## Sc2ZrO(10-10) slab in #194, 8.2 Å thick film
vdW-DF3-opt1 results
work function φ: 3.15 eV